crystal  space group  case  theory  remark  result
SnCs2Cl2At2  I4/mmm  -  DFT (PBEsol)  -  bulk modulus 15 GPa
Tl2LaAcTe3Se  C2/m  (001) biaxial strain, ε = +1%  DFT (PBEsol)  -  mean electron effective mass 0.69 m_e
Y2S2Te  Immm  -  DFT (PBEsol)  -  volume 29.1 Å³/atom
Sc4Sr3O9  R3  -  BEEF-vdW  doubtful: it includes the strain energy of another functional's geometry  formation energy -3.34 eV/atom